MgYGaSn (space group Pmmm)
functional: MACE-MPA-0 (machine-learned potential)
lowest zone-center optical phonon frequency (negative if imaginary): 76.83 1/cm

Ca4Pd4ZnAg (space group C2/m)
functional: r²SCAN
calculated electronic band gap: 0.00 eV

Ga3AlPAs3 (space group P3m1), +2% biaxial strain in (0001), no Poisson relaxation
functional: HSE06
calculated electronic band gap: 1.36 eV

InAsO3 (space group R3m)
functional: TM
cell volume per atom: 15.6 A^3/atom